- Si4O5N2 on Si(001), added S atom (bonded to 1 H at 1.33 Å and 1 Si at 2.13 Å with an angle of 93°; 0.4 Å into the amorphous Si4O5N2 from the interface) at a Si dangling bond (backed by three Si, a model of the Pb1 centre) with added SH (charge 0; 0.4 Å into the Si from the interface) in a stack: HSE06 hybrid DFT (remark: one small model of the interface) ground-state S partial charge from intrinsic atomic orbitals -0.17 e
- 1L MoS2 covered by amorphous Al2O3, S atom (bonded to 1 S at 2.02 Å and 3 Mo at 2.39 to 2.40 Å; bonded to the added S; 1.4 Å into the monolayer MoS2 from the interface) at S on O's site (charge +2; 0.6 Å into the amorphous Al2O3 from the interface) in a stack: HSE06 on HSE06+D3(BJ) geometries (remark: one small model of the interface; includes a wider rearrangement of the stack; atoms move off their sites) ground-state S partial charge from intrinsic atomic orbitals 0.16 e